Calculated properties

According to r2SCAN with HSE06 band edges, a Te vacancy (V(Te)) in O8 Sr1 Te3 (space group No. 84) (site 4j at 0.44 0.22 0) (remark: further charges may be stable) has a unpaired electrons (charge -1) of 1, a unpaired electrons (charge -2) of 0.00, a unpaired electrons (charge -3) of 1 and a unpaired electrons (charge -4) of 0.00.
According to r2SCAN+rVV10 with HSE06 band edges, H at an interstitial site (H(i)) in β-SeO2 (remark: The perfect crystal gains by a distortion that a defect or a carrier set off in another calculation, so it is probably unstable at 0 K, and these numbers are for the undistorted form) has a unpaired electrons (charge +1) of 0.00, a unpaired electrons (charge 0) of 1 and a unpaired electrons (charge -1) of 0.00.
At the r2SCAN+rVV10 with HSE06 band edges level, a S atom occupying a Cl lattice site (S(Cl)) in Au1 Cl1 O3 Se1 (space group No. 2) (site 2i at 0.27 0.2 0.43) shows a unpaired electrons (charge +1) of 0.00, a unpaired electrons (charge 0) of 1 and a unpaired electrons (charge -1) of 0.00.
At the r2SCAN with HSE06 band edges level, Bi on Sr's site in Sr2Bi2O7 (space group Imma) (site 4a at 0 0 0) (remark: further charges may be stable) shows a unpaired electrons (charge +2) of 1 and a unpaired electrons (charge +1) of 0.00.